rev-vdW-DF2 gives Ca₂Mg₂Au₄AlGa in C222, #21 (remark: doubtful) a mean density of states in a window of roughly ±0.2 eV centred on E_F of 0.440 states/eV per atom. DFT-LDA gives Zr4CN3 in I4/mmm a mean density of states in a window of roughly ±0.2 eV centred on E_F of 0.288 states/eV per atom.